DFT results

half-Heusler PdSbSc; r2SCAN, for one domain at 0 K; absolute c-axis piezoelectric strain coefficient d_33: 0.0 pC/N